Computed values

Within hybrid DFT (HSE06), RaSi$_{5}$PN$_{9}$ (Cm) is found to have a calculated band gap of 5.3 eV.
Within DFT (r2SCAN), ZnInAl$_{4}$As$_{5}$Te (Pmc2$_{1}$) is found to have a volume of 25 Å³ per atom.